Computed values

transition-state theory with Eckart tunneling on ωB97M-V//ωB97X-D3(BJ) predicts that the vapor-phase conversion of IrF₆ to Ir(N(CH₃)₂)F₅ by ligand exchange with SiH₃N(CH₃)₂ (byproduct SiH₃F) (remark: not checked against measurements; in ωB97M-V at 300 °C it's limited by collisions, so only an upper bound; needs a change of spin, so may be far slower; overstated, as the saddle lies below the reactants; strong spin-orbit coupling is left out) has a log10 of the reaction probability per collision (100 °C, quartet path, high-pressure limit) of 0.0, a log10 of the reaction probability per collision (200 °C, quartet path, high-pressure limit) of 0.0, a log10 of the reaction probability per collision (300 °C, quartet path, high-pressure limit) of 0.0 and a log10 of the reaction probability per collision (400 °C, quartet path, high-pressure limit) of 0.0.
transition-state theory on optB88-vdW//r2SCAN+rVV10 gives the reaction AlCl3 → AlCl2* + Cl* on bare tungsten(110) (1.13 nm² supercell, gas pressure 10 Pa) (remark: r2SCAN+rVV10 missed its lab check on sticking probabilities; an upper limit; no saddle was found) a log10 of the reaction probability at 250 °C of 0.0.
transition-state theory on r2SCAN+rVV10 gives the reaction MoOCl4 → MoOCl3* + Cl* at a full inhibitor layer of trimethoxy(propyl)silane (bound by Si(nPr)(OMe)3 → SiC5H13O2* + CH2O* + ½ H2; 2.0 per nm²), less one molecule per cell, on bare molybdenum(110) (1.54 nm² supercell, gas pressure 10 Pa) (remark: not checked against measurements; an upper limit; with estimated vibrations) a log10 of the reaction probability at 400 °C of 0.0.
transition-state theory on optB88-vdW//r2SCAN+rVV10 gives the reaction [C5H7O2]* + Mo(C6H6)2 → [C5H7O2]Mo(C6H6)* + C6H6 at a full inhibitor layer of acetylacetone (enol) (bound by Hacac + OH* → C5H7O2* + H2O; 3.6 per nm²), less one molecule per cell, on amorphous Al₂O₃ with 7.2 OH/nm² (1.11 nm² supercell, gas pressure 10 Pa) (remark: not checked against measurements; a lower path may exist; a structure isn't fully relaxed; an unconfirmed saddle; one patch of a glass that a learned potential made; the slab has a lower form; with estimated vibrations) a log10 of the reaction probability at 250 °C of -17.5.
transition-state theory with Eckart tunneling on ωB97M-V//ωB97X-D3(BJ) gives the gas-phase reaction Si(CH3)2(N(CH3)2)2 + SiF(OH)(OSiH3)2 → Si(CH3)2(N(CH3)2)(OSiF(OSiH3)2) + HN(CH3)2 (second reactant: a molecular model of a silanol beside a fluoride; surface modeled: silica) (remark: not checked against measurements; part of the path wasn't followed, so the barrier may be higher) a log10 P_rxn (per collision, T = 100 °C, high-pressure limit) of -11.5, a log10 P_rxn (per collision, T = 200 °C, high-pressure limit) of -11.0, a log10 P_rxn (per collision, T = 300 °C, high-pressure limit) of -10.6 and a log10 P_rxn (per collision, T = 400 °C, high-pressure limit) of -10.3.
transition-state theory on r2SCAN+rVV10 predicts that the reaction [C4H9S]* + Zr(NMe2)4 → NMe2* + [C4H9S]Zr(NMe2)3 (Zr(NMe2)4 = tetrakis(dimethylamido)zirconium) at a full inhibitor layer of butanethiol (bound by BuSH → C4H9S* + ½ H2; 5.6 per nm²), less one molecule per cell, on bare TiN(100) slab (1.78 nm² supercell, gas pressure 10 Pa) (remark: not checked against measurements; a higher saddle may lie on the way; from a constrained structure, not a true saddle; the reference layer relaxed to a lower form; with estimated vibrations) has a log10 of the reaction probability at 250 °C of -35.3.
transition-state theory with Eckart tunneling on ωB97M-V//ωB97X-D3(BJ) predicts that the gas-phase insertion pathway from SiH₂Cl₂ + SiF₂ to SiHCl₂SiHF₂ (remark: this method missed its lab check on rates; may be far slower at low pressure) has a log10 P_rxn (per collision, T = 100 °C, high-pressure limit) of -22.0, a log10 P_rxn (per collision, T = 200 °C, high-pressure limit) of -18.5, a log10 P_rxn (per collision, T = 300 °C, high-pressure limit) of -16.1 and a log10 P_rxn (per collision, T = 400 °C, high-pressure limit) of -14.4.
transition-state theory on ωB97M-V//r2SCAN+rVV10 predicts that the reaction O-H* + Ru(EtCp)2 → O-Ru(EtCp)* + EtCpH (Ru(EtCp)2 = bis(ethylcyclopentadienyl)ruthenium) at a full inhibitor layer of acetylacetone (enol) (bound by Hacac + OH* → C5H7O2* + H2O; 3.0 per nm²), less one molecule per cell, on hydroxylated monoclinic ZrO2(-111), with 4.5 bridging OH per nm² (1.33 nm² cell, gas at 10 Pa) (remark: not checked against measurements; no saddle was found; the products lie above the transition state; the reference layer relaxed to a lower form; with estimated vibrations) has a log10 of the reaction probability at 250 °C of -18.3.
transition-state theory on HSE06-D3(BJ)//r2SCAN+rVV10 gives the reaction MoOCl4 → MoOCl3* + Cl* on dried amorphous SiO2, with strained, exposed Si and 1.4 free OH per nm² (1.45 nm² cell, gas at 10 Pa) (remark: r2SCAN+rVV10 missed its lab check on sticking probabilities; a higher saddle may lie on the way; an upper limit; no saddle was found; one patch of a glass that a learned potential made; the slab has a lower form) a log10 of the reaction probability at 250 °C of 0.0.
transition-state theory on rev-vdW-DF2//r2SCAN+rVV10 gives the reaction O-H* + Ru(EtCp)2 → O-Ru(EtCp)* + EtCpH (Ru(EtCp)2 = bis(ethylcyclopentadienyl)ruthenium) at a full inhibitor layer of (dimethylamino)trimethylsilane (bound by SiMe3(NMe2) + H* → SiC3H9* + C2H7N; 3.4 per nm²) on amorphous InGaZnO₄ with 6.9 OH/nm² (1.16 nm² supercell, gas pressure 10 Pa) (remark: not checked against measurements; from a constrained structure, not a true saddle; one patch of a glass that a learned potential made; the slab has a lower form; with estimated vibrations) a log10 of the reaction probability at 250 °C of -49.8.
transition-state theory with Eckart tunneling on ωB97M-V//ωB97X-D3(BJ) predicts that the gas-phase reaction SiCl(CH3)3 + SiF(OSiH3)3 → SiF(CH3)3 + SiCl(OSiH3)3 (second reactant: a molecular model of a fluoride; surface modeled: silica) (remark: not checked against measurements) has a log10 P_rxn (per collision, T = 100 °C, high-pressure limit) of -27.1, a log10 P_rxn (per collision, T = 200 °C, high-pressure limit) of -22.7, a log10 P_rxn (per collision, T = 300 °C, high-pressure limit) of -19.8 and a log10 P_rxn (per collision, T = 400 °C, high-pressure limit) of -17.8.
transition-state theory on HSE06-D3(BJ)//r2SCAN+rVV10 gives the reaction N-H* + Hf(NO3)4 → N-Hf(NO3)3* + HNO3 on AlN(0001) with θ(NH₂) = 0.75 and θ(NH₃) = 0.25 per top-layer Al atom (1.00 nm² supercell, gas pressure 10 Pa) (remark: r2SCAN+rVV10 missed its lab check on sticking probabilities; a higher saddle may lie on the way; an upper limit; the polar slab has an unscreened field) a log10 of the reaction probability at 250 °C of -18.8.
transition-state theory with Eckart tunneling on ωB97M-V//ωB97X-D3(BJ) predicts that the gas-phase ligand exchange Pt(MeCp)(CH3)3 + BH3 → PtH(MeCp)(CH3)2 + BH2CH3 (remark: not checked against measurements) has a log10 P_rxn (per collision, T = 100 °C, high-pressure limit) of -14.6, a log10 P_rxn (per collision, T = 200 °C, high-pressure limit) of -12.5, a log10 P_rxn (per collision, T = 300 °C, high-pressure limit) of -11.2 and a log10 P_rxn (per collision, T = 400 °C, high-pressure limit) of -10.3.
transition-state theory with Eckart tunneling on ωB97M-V//ωB97X-D3(BJ) gives the gas-phase addition WOCl4 + BH3 → WH(BH2O)Cl4 (remark: not checked against measurements; may be far slower at low pressure) a log10 P_rxn (per collision, T = 100 °C, high-pressure limit) of -4.8, a log10 P_rxn (per collision, T = 200 °C, high-pressure limit) of -4.6, a log10 P_rxn (per collision, T = 300 °C, high-pressure limit) of -4.4 and a log10 P_rxn (per collision, T = 400 °C, high-pressure limit) of -4.3.
transition-state theory with Eckart tunneling on ωB97M-V//ωB97X-D3(BJ) gives the gas-phase insertion pathway from SiHCl₃ + SiH₂ to SiH₂ClSiHCl₂ (remark: this method missed its lab check on rates; overstated, as the saddle lies below the reactants; may be far slower at low pressure) a log10 P_rxn (per collision, T = 100 °C, high-pressure limit) of -2.4, a log10 P_rxn (per collision, T = 200 °C, high-pressure limit) of -2.8, a log10 P_rxn (per collision, T = 300 °C, high-pressure limit) of -3.0 and a log10 P_rxn (per collision, T = 400 °C, high-pressure limit) of -3.2.
transition-state theory on rev-vdW-DF2//r2SCAN+rVV10 predicts that the reaction [C2H3O2]* + MoCl5 → Cl* + [C2H3O2]MoCl4* at a full inhibitor layer of acetic acid (bound by AcOH → C2H3O2* + ½ H2; 7.2 per nm²) on bare Pt(111) (1.67 nm² cell, gas at 10 Pa) (remark: not checked against measurements; an unconfirmed saddle; each molecule is taken to wait as the bound ion; with estimated vibrations) has a log10 of the reaction probability at 400 °C of -18.1.
transition-state theory on optB88-vdW//r2SCAN+rVV10 predicts that the reaction C4H10O3P* + H2O → BuPO3H2 + OH* at a full inhibitor layer of butylphosphonic acid (bound by BuPO3H2 → PC4H10O3* + ½ H2; 5.7 per nm²) on bare ruthenium(0001) (1.57 nm² supercell, gas pressure 10 Pa) (remark: r2SCAN+rVV10 missed its lab check on layers' densities and losses; a higher saddle may lie on the way; a lower path may exist) has a log10 of the reaction probability at 250 °C of -16.1.
transition-state theory with Eckart tunneling on ωB97M-V//ωB97X-D3(BJ) gives the gas-phase reaction Si(CH3)3(NHSi(CH3)3) + HOSiH2OSiH2OH → Si(CH3)3(OSiH2OSiH2OH) + Si(CH3)3(NH2) (path: proton relay through the neighboring OH; second reactant: a molecular model of a pair of neighbouring silanols; surface modeled: silica) (remark: not checked against measurements; the direct proton transfer may be lower; part of the path wasn't followed, so the barrier may be higher) a log10 P_rxn (per collision, T = 100 °C, high-pressure limit) of -17.5, a log10 P_rxn (per collision, T = 200 °C, high-pressure limit) of -15.7, a log10 P_rxn (per collision, T = 300 °C, high-pressure limit) of -14.5 and a log10 P_rxn (per collision, T = 400 °C, high-pressure limit) of -13.7.
transition-state theory with Eckart tunneling on ωB97M-V//ωB97X-D3(BJ) gives the gas-phase ligand exchange Ir(EtCp)(chd) + AlCl3 → Ir(chd)Cl + Al(EtCp)Cl2 (chd: 1,3-cyclohexadiene) (remark: not checked against measurements; in ωB97M-V at 300 °C it's limited by the products' separation, so only an upper bound) a log10 P_rxn (per collision, T = 100 °C, high-pressure limit) of -20.7, a log10 P_rxn (per collision, T = 200 °C, high-pressure limit) of -16.1, a log10 P_rxn (per collision, T = 300 °C, high-pressure limit) of -13.0 and a log10 P_rxn (per collision, T = 400 °C, high-pressure limit) of -10.9.
transition-state theory with Eckart tunneling on ωB97M-V//ωB97X-D3(BJ) predicts that the gas-phase abstraction Ir(EtCp)(cod) + OH → Ir(cyclo[CH2CH2CHCHCH2CHCHCH])(EtCp) + H2O (cod: 1,5-cyclooctadiene) (remark: not checked against measurements; overstated, as the saddle lies below the reactants) has a log10 P_rxn (per collision, T = 100 °C, high-pressure limit) of -2.0, a log10 P_rxn (per collision, T = 200 °C, high-pressure limit) of -2.5, a log10 P_rxn (per collision, T = 300 °C, high-pressure limit) of -2.8 and a log10 P_rxn (per collision, T = 400 °C, high-pressure limit) of -2.9.
transition-state theory with Eckart tunneling on ωB97M-V//ωB97X-D3(BJ) predicts that the gas-phase oxidative addition PtCl2(CO) + CH4 → PtH(CH3)Cl2(CO) (remark: this method missed its lab check on rates; may be far slower at low pressure) has a log10 P_rxn (per collision, T = 100 °C, high-pressure limit) of -9.9, a log10 P_rxn (per collision, T = 200 °C, high-pressure limit) of -8.6, a log10 P_rxn (per collision, T = 300 °C, high-pressure limit) of -7.7 and a log10 P_rxn (per collision, T = 400 °C, high-pressure limit) of -7.0.
transition-state theory on r2SCAN+rVV10 predicts that the reaction [C2H5O]* + Hf(NMe2)4 → NMe2* + [C2H5O]Hf(NMe2)3 (Hf(NMe2)4 = tetrakis(dimethylamido)hafnium) at a full inhibitor layer of ethanol (bound by EtOH + OH* → C2H5O* + H2O; 4.1 per nm²), less one molecule per cell, on amorphous TiO₂ with 4.1 OH/nm² (1.46 nm² supercell, gas pressure 10 Pa) (remark: not checked against measurements; a higher saddle may lie on the way; no saddle was found; one patch of a glass that a learned potential made; the products lie above the transition state; with estimated vibrations) has a log10 of the reaction probability at 250 °C of -1.1.
transition-state theory with Eckart tunneling on ωB97M-V//ωB97X-D3(BJ) predicts that the gas-phase ligand exchange SiH2I2 + Al(C2H5)3 → SiHI2CH2CH3 + AlH(C2H5)2 (remark: not checked against measurements) has a log10 P_rxn (per collision, T = 100 °C, high-pressure limit) of -15.2, a log10 P_rxn (per collision, T = 200 °C, high-pressure limit) of -13.5, a log10 P_rxn (per collision, T = 300 °C, high-pressure limit) of -12.3 and a log10 P_rxn (per collision, T = 400 °C, high-pressure limit) of -11.5.
transition-state theory with Eckart tunneling on ωB97M-V//ωB97X-D3(BJ) predicts that the gas-phase reaction Zr(N(CH3)2)4 + cyclo[NHSiH2NHSiH2] → Zr(NHSiH2NHSiH2N(CH3)2)(N(CH3)2)3 (second reactant: a molecular model of a silazane ring of two Si; surface modeled: silicon nitride) (remark: not checked against measurements; a structure keeps a stray imaginary mode; overstated, as the saddle lies below the reactants) has a log10 P_rxn (per collision, T = 100 °C, high-pressure limit) of 0.0, a log10 P_rxn (per collision, T = 200 °C, high-pressure limit) of -0.3, a log10 P_rxn (per collision, T = 300 °C, high-pressure limit) of -1.2 and a log10 P_rxn (per collision, T = 400 °C, high-pressure limit) of -2.1.